Compound, Space group, System, Method, Remark, Result
Ca2Pd6Ge3(10-10) surface, P-62m, thickness t = 18.9 Å, WC, -, work function Φ 3.39 eV
CrAl3, I4/mmm, "Sb-on-Cr substitution (Sb_Cr), 1/8 substitution", DFT-LDA, -, density of states within about 0.4 eV of the Fermi energy 0.506 states/eV per atom; spin polarization near EF 3.39 %; total magnetization of the cell 1.989 μ_B; maximum spin magnetic moment on a single atom 1.924 μ_B
MgCu2SnTe4, P-42m, "I-on-Te substitution (I_Te), 1/16 substitution", GGA-PBEsol, "doubtful: the average over energy may be far from the value at the Fermi level itself, and can even change the other way", density of states within about 0.4 eV of the Fermi energy 0.197 states/eV per atom
B5N3P2, Imm2, "Si-on-B substitution (Si_B) (next to 4 N), 1/35 substitution", r2SCAN+rVV10, -, substitution energy E_sub 1.61 eV